Simulation summary

Cs2MgGeTe4(010) [C2] | r2SCAN+rVV10 | surface energy per unit area 0.16 J/m²
Ti5Si3C [P63/mcm] | DFT (r2SCAN) | ΔEf -0.87 eV per atom
NaScTi15O32 [Pmm2], gap: HSE06, wavelength: 589, thickness: 500 | r2SCAN with independent particles and HSE06's gap | polarization-dependent absorption edge shift 0.42 eV | abs. coeff. (589 nm) 0.00 per μm | theoretical maximum solar cell efficiency for a film 500 nm thick 0.0 % | electronic contribution to the relative permittivity at the independent-particle level 3.88 | V-number 24.0
Na4SrBi2 [Fd-3m] | G0W0 with spin-orbit coupling | calculated electronic band gap 0.79 eV
ZnAl4P4S [R3m] | HSE06 with spin-orbit coupling where it matters, over all directions | electron effective mass 0.37 mₑ
CaIrSi3 [I4mm] | DFT (r2SCAN) | bulk modulus 119 GPa
rutile (titanium dioxide) | HSE06+D3 | ΔEf -3.19 eV per atom [experiment: formation enthalpy -218 kcal/mol (rutile, 298 K)]
HgCd3As2Br2 [P2/m] | r2SCAN+rVV10 | average volume per atom 28.5 Å³/atom
Re5Al3 [P4/mmm] | r2SCAN, with independent particles | thin-film extinction coefficient (k) at λ = 248 nm 2.78 | refractive index n of the film at 248 nm 2.38
BeGaBO4(10-11) [R-3] | DFT (r2SCAN) | IP 7.08 eV
Ba3Sb [C2/m] | r2SCAN+rVV10 (remark: the magnetic order is undecided) | total magnetic moment per atom 0.25 μB per atom
α-NaFeO2-type SrHfN2 | r2SCAN with the gap of HSE06, with independent particles | thin-film extinction coefficient (k) at λ = 248 nm 1.10 | refractive index n of the film at 248 nm 2.32